Computed values

SnGe2N4(010) [P2_1/m] (6.4 Å film) was studied in PBE+D3, where its ionization potential equals 6.08 eV.
Within HSE06@PBE, an atomically thin sheet of WMoTe4 [Pmma] (1 layer) is found to have an ionization potential of 4.87 eV.